Calculated properties

strontium silver hafnium selenide (Sr2Ag2HfSe5) (C2/m, #12)
functional: r2SCAN
calculated smallest direct gap: 0.866 eV

Cd1 S3 Se2 Zn4 (R3m, #160)
functional: HSE06
calculated smallest direct gap: 2.308 eV
hole mass (harmonic mean over directions): 0.425 m_e